Calculated properties

| Crystal | Space group | System | Functional | Remark | Magnetization M [μ_B/atom] | observed |
|---|---|---|---|---|---|---|
| FeCo | P-6m2, no. 187 | constrained to the FePd lattice | revTPSS | - | 2.3 | unstrained FeCo (CsCl type (B2), Pm-3m): saturation moment per atom 2.35 μB (atomically ordered) |
| VTaO4 | I41md, no. 109 | (001) biaxial strain, ε = -2% | DFT (LDA) | - | 0.3 | - |
| MgMnTe2 | P-4m2 | +2.4% uniaxial strain along [001], other dimensions held | DFT (LDA) | - | 0.0 | - |
| CrRuCl6 | R3, no. 146 | - | DFT-PBE | - | 0.3 | - |
| ErCuSn | F-43m, no. 216 | constrained to the ErAuSn lattice | WC | - | 0.9 | - |
| RhCo | Pm-3m, no. 221 | - | WC | - | 1.5 | - |
| ScFeGe | P-62m, no. 189 | +1.6% [0001] uniaxial strain | DFT (LDA) | - | 0.6 | - |
| WMo2ReS8 | P3m1, no. 156 | - | PBE+D3(BJ) | - | 0.0 | - |
| MnP4 | I4/mmm, no. 139 | initial space group: Immm | DFT-r2SCAN | not the ground state | 0.5 | - |
| CoNiTi2O6 | R3 | +2.25% shear strain between [1-100] and [11-20] | DFT-PBE | - | 0.5 | - |
| InFe3O6 | R3, no. 146 | - | DFT-HSE06 | - | 0.5 | - |
| Cr3SnO8 | C2/m, no. 12 | (001) biaxial strain, ε = +0.75% | DFT (LDA) | - | 0.5 | - |
| KCu3VS4 | P-43m, no. 215 | - | SCAN | - | 0.1 | - |
| MnPt5Ni6 | P4/mmm, no. 123 | (001) biaxial strain, ε = -2% | DFT-PBEsol | - | 0.7 | - |
| Fe2CoPd | R-3m, no. 166 | - | DFT-PBEsol | - | 1.8 | - |
| Fe2PtPd | I4/mmm, no. 139 | - | LAK | - | 1.7 | - |